* tetragonal intermetallic Ba<sub>2</sub>Zn<sub>4</sub>Ga<sub>3</sub>Sn (space group P-4m2): r2SCAN meta-GGA average QTAIM charge of Ba 1.21 e, average QTAIM charge of Zn -0.21 e, average QTAIM charge of Ga -0.41 e, average QTAIM charge of Sn -0.36 e
* orthorhombic RbNbV<sub>2</sub>O<sub>8</sub> (rubidium niobium vanadium oxide) (space group Pnma): r2SCAN meta-GGA average QTAIM charge of Rb 0.91 e, average QTAIM charge of Nb 2.96 e, average QTAIM charge of V 2.28 e, average QTAIM charge of O -1.05 e
* rhombohedral Mg<sub>3</sub>Rh<sub>3</sub>Sb (magnesium rhodium antimonide) (space group R-3m): r2SCAN meta-GGA average QTAIM charge of Mg 1.57 e, average QTAIM charge of Rh -1.55 e, average QTAIM charge of Sb -0.06 e
* RbK2SnSb3 (space group Cm): r2SCAN+rVV10 average QTAIM charge of Rb 0.72 e, average QTAIM charge of K 0.76 e, average QTAIM charge of Sn -0.07 e, average QTAIM charge of Sb -0.72 e
* La12Co6In (space group Im-3): r2SCAN meta-GGA average QTAIM charge of La 0.86 e, average QTAIM charge of Co -1.33 e, average QTAIM charge of In -1.75 e
* PbMgTeO6 (space group P-31c): r2SCAN meta-GGA average QTAIM charge of Pb 2.25 e, average QTAIM charge of Mg 1.76 e, average QTAIM charge of Te 3.45 e, average QTAIM charge of O -1.24 e
* trigonal CeFeI<sub>6</sub> (cerium iron iodide) (space group P-31m): r2SCAN+U+rVV10 average QTAIM charge of Ce 1.82 e, average QTAIM charge of Fe 1.03 e, average QTAIM charge of I -0.48 e
* triclinic Sr<sub>6</sub>Bi<sub>2</sub>O<sub>11</sub> (strontium bismuth oxide) (space group P1): r2SCAN meta-GGA average QTAIM charge of Sr 1.61 e, average QTAIM charge of Bi 2.47 e, average QTAIM charge of O -1.33 e
* orthorhombic SrPdSb<sub>2</sub> (strontium palladium antimonide) (space group Cmcm): r2SCAN+rVV10 average QTAIM charge of Sr 1.43 e, average QTAIM charge of Pd -0.70 e, average QTAIM charge of Sb -0.37 e
* orthorhombic intermetallic LuOs<sub>2</sub>Al<sub>10</sub> (space group Cmcm): r2SCAN meta-GGA average QTAIM charge of Lu 1.58 e, average QTAIM charge of Os -6.46 e, average QTAIM charge of Al 1.13 e
* RbNiUTe3 (space group P21/m): r2SCAN+rVV10 average QTAIM charge of Rb 0.79 e, average QTAIM charge of Ni 0.08 e, average QTAIM charge of U 1.69 e, average QTAIM charge of Te -0.85 e
* orthorhombic TlAgTe (thallium silver telluride) (space group Pnma): r2SCAN+rVV10 average QTAIM charge of Tl 0.45 e, average QTAIM charge of Ag 0.11 e, average QTAIM charge of Te -0.55 e
* monoclinic BaPdScTe<sub>3</sub> (barium palladium scandium telluride) (space group P2<sub>1</sub>/m): r2SCAN+rVV10 average QTAIM charge of Ba 1.38 e, average QTAIM charge of Pd -0.25 e, average QTAIM charge of Sc 1.69 e, average QTAIM charge of Te -0.94 e
* orthorhombic intermetallic Ca<sub>2</sub>Au<sub>2</sub>Bi (space group Cmmm): r2SCAN+rVV10 average QTAIM charge of Ca 1.41 e, average QTAIM charge of Au -0.96 e, average QTAIM charge of Bi -0.91 e
* orthorhombic AuPSe (space group Pca2<sub>1</sub>): r2SCAN+rVV10 average QTAIM charge of Au 0.00 e, average QTAIM charge of P 0.23 e, average QTAIM charge of Se -0.22 e
* rhombohedral Cd<sub>3</sub>In<sub>2</sub>Se<sub>3</sub>S<sub>3</sub> (space group R3): r2SCAN+rVV10 average QTAIM charge of Cd 0.81 e, average QTAIM charge of In 1.31 e, average QTAIM charge of Se -0.78 e, average QTAIM charge of S -0.91 e
* cubic Ca<sub>6</sub>In<sub>2</sub>NS (space group Fm-3m): r2SCAN+rVV10 average QTAIM charge of Ca 1.34 e, average QTAIM charge of In -2.18 e, average QTAIM charge of N -2.08 e, average QTAIM charge of S -1.64 e
* NbMoNi6 (space group Pmm2): r2SCAN meta-GGA average QTAIM charge of Nb 1.29 e, average QTAIM charge of Mo 0.77 e, average QTAIM charge of Ni -0.34 e
* MgCrSi2O6 (space group P21/c): r2SCAN+U average QTAIM charge of Mg 1.77 e, average QTAIM charge of Cr 1.52 e, average QTAIM charge of Si 3.32 e, average QTAIM charge of O -1.66 e
* WRh2Zn (space group P4/mmm): r2SCAN meta-GGA average QTAIM charge of W 0.86 e, average QTAIM charge of Rh -0.61 e, average QTAIM charge of Zn 0.37 e
* tetragonal GeSi<sub>2</sub>P<sub>4</sub> (space group P-42m): r2SCAN meta-GGA average QTAIM charge of Ge 0.70 e, average QTAIM charge of Si 1.96 e, average QTAIM charge of P -1.16 e
* monoclinic intermetallic Sr<sub>2</sub>IrZn<sub>2</sub> (space group C2/m): r2SCAN meta-GGA average QTAIM charge of Sr 1.32 e, average QTAIM charge of Ir -1.66 e, average QTAIM charge of Zn -0.49 e
* TlNiVBr6 (space group C2): r2SCAN+U+rVV10 average QTAIM charge of Tl 0.73 e, average QTAIM charge of Ni 1.02 e, average QTAIM charge of V 1.63 e, average QTAIM charge of Br -0.56 e
* GdTc4Ge2 (space group Cmmm): r2SCAN meta-GGA average QTAIM charge of Gd 1.62 e, average QTAIM charge of Tc -0.05 e, average QTAIM charge of Ge -0.71 e